Simulation summary

When LaRh2In (P63/mmc) is calculated with DFT (r2SCAN), the minimum rhodium–indium bond distance d_min is 2.73 Å and the minimum lanthanum–rhodium bond distance d_min is 3.05 Å.

When tetragonal Y3CuAg2 (P4/mmm) is calculated with DFT (r2SCAN), the minimum yttrium–copper bond distance d_min is 3.03 Å and the minimum yttrium–silver bond distance d_min is 3.12 Å.

When RuRh3In4 (P4/mmm) is calculated with DFT (r2SCAN), the minimum rhodium–indium bond distance d_min is 2.76 Å and the minimum ruthenium–indium bond distance d_min is 2.76 Å.

We ran DFT (r2SCAN) on hexagonal LaIrGe (P63/mmc) and found that its minimum iridium–germanium bond distance d_min is 2.46 Å and its minimum lanthanum–germanium bond distance d_min is 3.27 Å.